Calculated properties

* tetragonal Mn3Co2Pt3Ni4 (P4mm): PBEsol elastic modulus C13 160.9 GPa, elastic modulus C33 252.3 GPa, elastic modulus C44 147.2 GPa, max. atomic spin moment m_s 3.244 μ_B, Poisson's ratio (Voigt–Reuss–Hill average) 0.278
* MgPSe3, free-standing 2D crystal: HISS calculated width of the largest electronic gap close to E_F 3.643 eV, calculated occupied-unoccupied gap 3.643 eV
* monoclinic Rb2In2As2O(0 1 0) slab (C2/m), 10.7 Å film: r2SCAN surface energy γ 0.5 J m⁻²
* TaV3Te8 (P-6m2), Sb substituting for Te (site 4 of 4), 1 in 24: HSE06+D3(BJ) max. atomic spin moment m_s 1.630 μ_B
* monoclinic Sc6Se5S (C2/m), neutral Sc vacancy defect (Vac_{Sc}) (site 2 of 2), 36-atom cell, from the pure elements: r2SCAN E_f 1.1 eV
* D019 WIr3, Al substituting for W (Al_{W}), 1 in 6: r2SCAN lattice parameter a 5.507 Å, cell parameter along the c axis 4.402 Å, ⟨d_NN⟩ (dopant site, 12-fold coordination) 2.747 Å, volume change per atom -0.495 %
* trigonal HfZr2TiN4(11-20) slab (P3m1), 4.6 Å film: PBEsol electronic density of states near the Fermi level (within about 0.2 eV) 0.656 states/eV per atom
* hexagonal NaFeH3 (P63/mmc): r2SCAN+SOC maximum on-site orbital magnetic moment (absolute value) 0.067 μ_B
* TiZr2TaSe8 (C2/m): HSE12s electronic density of states near the Fermi level (within about 0.4 eV) 0.278 states/eV per atom
* monoclinic BaSr2Zn3O6 (C2): HSE06 calculated band gap 3.8 eV
* tetragonal Fe2Co2Ni(1 0 0) slab (I4mm), 7.4 Å film: PBEsol surface energy γ 2.8 J m⁻²
* orthorhombic Co7Ge (Pmm2), neutral Co on the Ge site (Co_{Ge}), 32-atom cell: r2SCAN electronic density of states near the Fermi level (within about 0.4 eV) 0.815 states/eV per atom, DOS spin polarization near E_F -64.30 %, total magnetic moment per cell 49.93 μ_B, max. atomic spin moment m_s 1.892 μ_B
* corundum-type V2O3 (R-3c), Pb substituting for V, 1 in 16: r2SCAN lattice parameter a 5.066 Å, cell parameter along the c axis 13.91 Å, ⟨d_NN⟩ (dopant site, 6-fold coordination) 2.404 Å, volume change per atom 3.031 %
* tetragonal Y5PdAl4 (P4/mmm): PET-MAD-S 1.6 (machine-learned potential) (remark: without LO-TO splitting) highest optical phonon frequency at Γ 242 cm⁻¹
* TiPo (P63/mmc): N12 electronic density of states near the Fermi level (within about 0.2 eV) 0.834 states/eV per atom, mean magnitude of the group velocity on the Fermi surface 1.937 10⁵ m/s
* rhombohedral Co2AgAl4 (R-3m): MACE-MPA-0 (machine-learned potential) VRH shear modulus G 44.03 GPa, Young's modulus (Voigt–Reuss–Hill average) 116.6 GPa, elastic modulus C11 161.8 GPa, elastic modulus C12 86.53 GPa, elastic modulus C13 61.39 GPa, elastic modulus C33 265.7 GPa